Q: What does HSE06 give for TiFeTe (space group F-43m)?
A: The theoretical maximum gap around the Fermi energy is 1.996 eV and the theoretical energy gap between occupied and unoccupied states is 1.996 eV.

Q: What does HSE06 give for Hg substituting for Zn in ZnGaAlS4 (space group I-4) (1 in 5)?
A: The theoretical maximum gap around the Fermi energy is 3.687 eV and the theoretical energy gap between occupied and unoccupied states is 3.687 eV.

Task: estimate the HSE06 result for a neutral native thallium interstitial in MgTlO₆I (space group P312) (27-atom simulation cell).
Answer: theoretical maximum gap around the Fermi energy 0.249 eV and theoretical energy gap between occupied and unoccupied states 0.000 eV

Task: estimate the PBEsol result for a mercury dopant on an indium site in a sheet of InSbSe₃ (substituted fraction x = 1/4).
Answer: theoretical maximum gap around the Fermi energy 0.370 eV and theoretical energy gap between occupied and unoccupied states 0.000 eV